Formula & Symmetry & System & Functional & Remark & Result \\
\hline
Sn2Te3 & R-3m, rhombohedral & Br at the Te position (Br_Te) (3-fold site), substituted fraction x = 1/21 & MS-B86bl & - & density of states N(E) averaged over approximately EF ± 0.4 eV 0.479 states/eV per atom \\
Co3FeMg2 & R-3m, rhombohedral & - & HSE06 & - & density of states N(E) averaged over approximately EF ± 0.4 eV 0.258 states/eV per atom; spin polarization near the Fermi level 2.32 %; maximum site-projected spin moment 3.345 μB \\
Sr2H3B5O11 & C2, monoclinic & F at the O position (F_O) (site 6 of 6), substituted fraction x = 1/22 & SevenNet-0 (machine-learned potential) & - & substitutional energy 1.01 eV \\
gamma-nickel & - & neutral Ni interstitial (Ni_i), supercell of 27 atoms & PBEsol & - & density of states N(E) averaged over approximately EF ± 0.4 eV 1.514 states/eV per atom; spin polarization near the Fermi level -56.02 %; total magnetic moment per cell 16.1 μB; maximum site-projected spin moment 0.651 μB \\
RuYSi & Pnma, orthorhombic & - & PET-OMat-S (machine-learned potential) & - & volume 18.0 Å³ per atom \\
InSbSeTe2 & R-3m, rhombohedral & - & rev-vdW-DF2 & - & volume 30.2 Å³ per atom \\
AlGa5P6 & Pmm2, orthorhombic & neutral antisite Al on the P sublattice (Al_P) (site 2 of 4), 24-site supercell, all Δμ = 0 relative to the elemental phases & r2SCAN & doubtful & E_f 3.27 eV \\
tellurobismuthite (dibismuth tritelluride) & - & Si at the Te position (Si_Te) (6-fold site), substituted fraction x = 1/21 & r2SCAN+D3(BJ) & - & substitutional energy 3.04 eV \\